Computed values

## amorphous InGaZnO4 generated with a cooling rate of 3 K/ps, O atom (bonded to 1 In, 1 Ga and 1 Zn; 2.80 Å from the defect) at an O vacancy holding two H (charge 0; as two H on metals; the missing O was bonded to 1 In, 1 Ga and 2 Zn; nearest metals Ga at 1.9 Å, Zn at 2.2 Å, In at 2.4 Å, Zn at 2.5 Å and Ga at 3.5 Å)
r2SCAN results
remark: not checked against measurements; a learned potential made the glass; with the core hole its sign may differ
initial-state chemical shift of the O 1s binding energy from its mean in the defect-free film: -0.49 eV
ΔEB(O 1s, initial state) with respect to the same site in the defect-free cell: -0.26 eV